Computed values

Calculations on Cs₂NiO₂ (I4/mmm) with DFT-PBEsol yield a V/N of 25.4 Å³/atom.
With DFT (LDA), we obtain for CdAlInTe₄ (I-4) an average electron effective mass of 0.12 m₀.